Calculations on the (110) surface of Al1 Co1 Cu1 Ta1 (#216) (film 6.3 angstroms in thickness) with PBEsol yield a work function φ of 4.6 eV. Calculations on Ga at the Al position (GaAl) in Al1 Ba1 Pd2 (#166) (1 of 8 replaced) with HSE06 yield a DOS near EF (about ±0.4 eV) of 0.401 states/eV per atom. With r2SCAN, we obtain for a neutral C vacancy (Vac_C) (next to 1 Mo, 3 Ta and 2 V) in C4 Mo1 Ta4 V1 (#2) (30-atom supercell) an average outward displacement of the defect's nearest neighbors of 0.039 Å and a maximum atomic displacement in the host lattice of 0.109 Å. With r2SCAN, we obtain for the (11-20) surface of HfTaGaC (P-3m1) (7.9 Å film) a work function φ of 3.4 eV.